{"compound": "the reaction Mo(N(CH3)2)4* + H* → Mo(N(CH3)2)3* + HN(CH3)2* on Mo(321)", "method": "r²SCAN+rVV10//rev-vdW-DF2", "remark": "this method puts whole depositions too far uphill", "ΔEr (each adsorbed species calculated separately) [eV]": -1.07}
{"compound": "dissociation of adsorbed RuOF into adsorbed RuO and F on Ru(0001)", "method": "r²SCAN+rVV10//rev-vdW-DF2", "remark": "this method puts whole depositions too far uphill", "ΔEr (each adsorbed species calculated separately) [eV]": 0.41}